Simulation summary

r2SCAN+rVV10 gives a loss peak (mostly the symmetric C-H stretch of CH3 bonded to Si) in the infrared difference spectrum (after less before, reacting groups only, field normal to the surface, 20 cm-1 line width) of the step O-SiMe3* + MoO2Cl2 → O-MoO2Cl* + SiMe3Cl (earlier: SiMe3(NMe2) binds at O-H and loses NMe2 as HNMe2) on α-cristobalite SiO<sub>2</sub>(101) with a single-silanol density of 4.9 nm⁻² (in-plane cell area of 1.6 nm²) (remark: not checked against measurements; the product may have lower forms) an infrared intensity lost (per cell, as that of one line of the same height) of 2.1 km/mol.